Simulation summary

According to PBEsol, Hf1 Mo1 N2 [P6̄m2] has a density of states within about 0.2 eV of the Fermi level of 0.277 states/eV per atom and a mean Fermi velocity of 2.505 10⁵ m/s.

At the PBE level, Co2Ni2GeSi3 [Pm] (-4.5% biaxial strain in the (100) plane) shows a density of states within about 0.2 eV of the Fermi level of 0.395 states/eV per atom.

At the PBEsol level, Ir1 Pd1 Si2 [Pmn2₁] ((001) plane strained biaxially by +3%, remaining dimensions unchanged) shows a density of states within about 0.2 eV of the Fermi level of 0.190 states/eV per atom, an energy relative to the unstrained cell of 34.42 meV/atom and a mean in-plane stress, positive in tension of 12.17 GPa.

According to PBE+rVV10L, Ag4 Ni1 Pd1 Sn2 [Pm] (biaxial ε∥ = -1%, (001) plane) has a density of states within about 0.2 eV of the Fermi level of 0.406 states/eV per atom.

According to r2SCAN, bcc Au has a density of states within about 0.2 eV of the Fermi level of 0.274 states/eV per atom and a mean Fermi velocity of 14.59 10⁵ m/s.

According to rSCAN, Pd4Se [P-421c] has a density of states within about 0.2 eV of the Fermi level of 0.463 states/eV per atom.

At the PBE+D3(BJ) level, Re1 Se4 W1 [P6̄m2] shows a density of states within about 0.2 eV of the Fermi level of 0.562 states/eV per atom.

According to PBEsol, Ir3 Mo1 Ru3 Ti1 [P4mm] (same cell size and shape as TiMoRu₃Ni₃) has a density of states within about 0.2 eV of the Fermi level of 0.694 states/eV per atom.

At the r2SCAN level, C1 Mo1 O1 W1 [P3m1] shows a density of states within about 0.2 eV of the Fermi level of 0.362 states/eV per atom and a mean Fermi velocity of 3.008 10⁵ m/s.

According to PBEsol, Co4 Nb1 W1 [F4̄3m] (-0.75% [110] uniaxial strain) has a density of states within about 0.2 eV of the Fermi level of 1.678 states/eV per atom, a spin polarisation near the Fermi level of -6.37 %, a largest spin moment on one atom of 0.177 μB, an energy relative to the unstrained cell of 0.762 meV/atom and a uniaxial stress, positive in tension of -2.636 GPa.

At the PBE level, CuCo7 [P4/mmm] (-1.5% biaxial strain in the (001) plane, other dimensions held) shows a density of states within about 0.2 eV of the Fermi level of 1.109 states/eV per atom, a spin polarisation near the Fermi level of -72.31 %, a largest spin moment on one atom of 1.636 μB and a mean in-plane stress, positive in tension of -6.893 GPa.

At the PBEsol level, In3 Ni2 [P3̄m1] (same cell size and shape as Pd₂In₃) shows a density of states within about 0.2 eV of the Fermi level of 0.375 states/eV per atom.

According to PBEsol, Ge1 Pt4 Si3 [Pm] (-0.8% [010] uniaxial strain) has a density of states within about 0.2 eV of the Fermi level of 0.246 states/eV per atom.

At the PW91 level, Mo1 Nb1 Ru6 [P4/mmm] (biaxial ε∥ = +3%, (001) plane) shows a density of states within about 0.2 eV of the Fermi level of 1.108 states/eV per atom, an energy relative to the unstrained cell of 29.12 meV/atom and a mean in-plane stress, positive in tension of 10.03 GPa.

According to PBEsol, Al3 Co1 Cu2 [Fmm2] has a density of states within about 0.2 eV of the Fermi level of 0.498 states/eV per atom.

At the PBEsol level, Bi2TiAlO6 [Amm2] (+2% uniaxial strain along [010], other dimensions held) shows a density of states within about 0.2 eV of the Fermi level of 0.348 states/eV per atom, a spin polarisation near the Fermi level of 42.58 %, a largest spin moment on one atom of 0.397 μB, an energy relative to the unstrained cell of 2.846 meV/atom and a uniaxial stress, positive in tension of 4.506 GPa.